{"formula": "L21 Co2TiGe", "case": "ε_biax = +2% in the (110) plane, all other strains zero", "xc": "r2SCAN", "remark": "without LO-TO splitting", "highest-frequency Γ mode without LO–TO splitting [cm⁻¹]": 252}
{"formula": "monoclinic CaTeF6", "sg": "No. 12", "xc": "r2SCAN", "remark": "doubtful", "hole effective mass (harmonic mean over directions) [m_0]": 1.454}
{"formula": "rhombohedral NaYO2 (sodium yttrium oxide)", "sg": "No. 160", "xc": "HSE06", "calculated density [g/cm3]": 4.190, "average nearest-neighbor distance [angstrom]": 2.330, "a-axis lattice constant [angstrom]": 3.371, "lattice constant c [angstrom]": 17.38, "average distance from the Y site to its 6 nearest neighbors [angstrom]": 2.277}
{"formula": "rhombohedral ordered Ge3.5Si2.5C", "sg": "No. 160", "xc": "PBEsol", "remark": "without LO-TO splitting", "highest-frequency Γ mode without LO–TO splitting [cm⁻¹]": 621}